Computed values

## TaPd2Au (Fmmm)
DFT (PBEsol) results
volume per atom: 15.5 A^3/atom

## (110)-oriented ZrRuRhGa surface (F-43m), 4.4 Å thick film
SCAN+rVV10 results
work function Φ: 4.26 eV

## (010)-oriented Hf3Rh2PdGaAl2 surface (Amm2), 6.2 Å thick film
HSE06 hybrid DFT results
remark: doubtful: it includes the strain energy of another functional's geometry
surface formation energy: 2.38 J/m^2

## Ti3MoC3N (Cm)
GAM results
calculated band-gap energy: 0.00 eV

## LaAuO (R-3m), (11-20) surface, 10.1 Å film
r2SCAN meta-GGA results
ionization energy: 3.70 eV

## (010)-oriented Mg2ZnSi surface (Amm2), 11.7 Å thick film
HSE06 hybrid DFT results
work function Φ: 3.95 eV

## Zr4N3 (R3m), point defect Va(N)[0] (site 3 of 3), 28-atom supercell
r2SCAN meta-GGA results
average displacement of first-nearest-neighbor atoms away from the defect site: 0.035 Å
largest displacement magnitude among host-lattice atoms: 0.073 Å

## Sn3S4Se2 (C2/m)
PBEsol+D3(BJ) results
directional harmonic mean hole mass ⟨1/m_h*⟩⁻¹: 0.630 m_0

## (110)-oriented AgCu5 surface (P4/mmm), 5.6 Å thick film
HSE06 hybrid DFT results
remark: doubtful: it includes the strain energy of another functional's geometry
surface formation energy: 1.23 J/m^2

## GdAg2 (I4/mmm), (101) surface, 13.7 Å film
DFT (PBEsol) results
work function Φ: 4.10 eV

## (010)-oriented NbW surface (Cmmm), 4.5 Å thick film
r²SCAN+rVV10 results
N(E) within ~0.2 eV of E_F: 1.157 states/eV per atom

## (100)-oriented ZrMoO4 surface (Cmmm), 13.4 Å thick film
r2SCAN meta-GGA results
mean nearest-neighbour (NN) spacing: 1.982 Å
height difference between the highest and lowest nuclei in the film: 12.87 Å
shortest interatomic contact: 1.882 Å